compound & space group & case & method & result & lab value \\
\hline
ZrMoP & P-62m, No. 189 & (11-21)-oriented surface & r²SCAN & γ$_{surf}$ 2.25 J/m^2 & - \\
InF3 & R-3c & - & r2SCAN+rVV10 & net magnetic moment μ 0.00 μB/atom & - \\
Pd$_5$B$_2$ & C2/c, No. 15 & (3 1 1)-oriented surface & r²SCAN & γ$_{surf}$ 1.62 J/m^2 & - \\
Zr2Co3Si5 & Ibam & - & r²SCAN & B$_0$ 187 GPa & - \\
B32 LiIn & - & (1 1 1)-oriented surface & r²SCAN & work function φ 3.32 eV & - \\
La$_2$Y$_2$O & P4/mmm, No. 123 & - & r2SCAN+rVV10 & shear modulus μ 39 GPa; E-modulus 95 GPa & - \\
MoZnAl$_2$ & I4/mmm, No. 139 & - & r²SCAN & surface energy γ of the lowest-energy face in its most stable termination 1.70 J/m^2 & - \\
Zr$_5$VSb$_2$ & I4/mcm, No. 140 & - & r²SCAN & maximum local magnetic moment 1.00 μB; μ_0M_s 0.00 T; abs(P(E$_F$)) 0.00 %; min(E$_{non}$-FM) − E$_{FM}$ -8 meV per magnetic atom & - \\
Cd$_{15}$SnSe$_{16}$ & Im-3m, No. 229 & - & B3LYP & net magnetic moment μ 0.00 μB/atom & - \\
NaLaPdO3 & C2/m & - & HSE & calculated electronic band gap 2.16 eV & - \\
Bi$_2$Si$_3$O$_9$ & P6$_3$/m, No. 176 & - & HSE & enthalpy of formation -2.32 eV per atom & - \\
NaInS$_2$ & R-3m, No. 166 & - & QSGW with the vertex & fundamental gap from vertex-corrected quasiparticle self-consistent GW 3.46 eV; E$_g$^dir (QSGW + vertex) 3.72 eV & band gap 2.3 eV \\